First-principles data

According to DFT-PBEsol, a K-for-Sc substitution (K_Sc) in AlB2-type scandium diboride (P6/mmm) (on 1 of 8 sublattice sites) has a density of states within about 0.4 eV of the Fermi level of 0.309 states/eV per atom.
According to rVV10, a free-standing 2D crystal of ZnS2C2O6F6 (R-3) (1-layer slab) has a mean electron mass of 1.00 m_e.
At the BEEF-vdW level, TiTaW2 (F-43m) shows a density of states within about 0.4 eV of the Fermi level of 1.117 states/eV per atom.
At the r²SCAN+SOC level, Zr5Ru4Cu (101) (P4/mmm) (film thickness 12.6 Å) shows a work function of 3.70 eV.
According to MACE-MPA-0 (machine-learned potential), CoNiAl6 (R3m) has a volume of 14.7 Å³/atom.
According to DFT-r2SCAN, Sr2Au3Ga (Pmm2) has a lattice constant a of 4.017 Å, a lattice constant b of 4.641 Å and a lattice constant c of 8.098 Å.
According to sX-LDA, Ba2ZnSn (110) (Fm-3m) (film thickness 11.6 Å) has a calculated band gap of 0.00 eV.
At the DFT-r2SCAN level, a Cu-for-Ge substitution (Cu_Ge) in L12 Ni3Ge (on 1 of 8 sublattice sites) shows a lattice constant a of 3.530 Å, a mean distance from the doped site to its 12 nearest neighbours of 2.497 Å and a change in volume per atom of -0.246 %.
At the DFT-HSE06 level, neutral Cu on the Pd site (Cu_Pd) (site 2 of 4) in Pd9CuIn2 (P4/mmm) (supercell size: 24 atoms) shows a density of states within about 0.4 eV of the Fermi level of 0.520 states/eV per atom.
According to DFT-HSE06, TiPt2Zn2 (001) (C2/m) (film thickness 8.8 Å) has a work function of 4.63 eV.
At the DFT-PBEsol level, Ni4B4ClF19 (C2) (remark: not the ground state) shows a largest spin moment on one atom of 1.698 μB.
At the r²SCAN-L level, Ca3Ir4Sn4 (I-42m) shows a density of states within about 0.4 eV of the Fermi level of 0.457 states/eV per atom.
According to DFT-PBEsol, FeAuSb4 (P21/c) has an energy of formation of -0.07 eV/atom.
At the DFT-HSE06 level, MgHf4Zn5 (110) (P4/mmm) (film thickness 6.9 Å) shows a density of states within about 0.2 eV of the Fermi level of 0.464 states/eV per atom.
At the DFT-HSE06 level, the (110) surface of MnRu2As (Fm-3m) (6.3 Å film) shows a calculated band gap of 0.00 eV.
At the r²SCAN+D3(BJ) level, Ta2WMoS8 (P-6m2) shows a density of states within about 0.4 eV of the Fermi level of 0.330 states/eV per atom.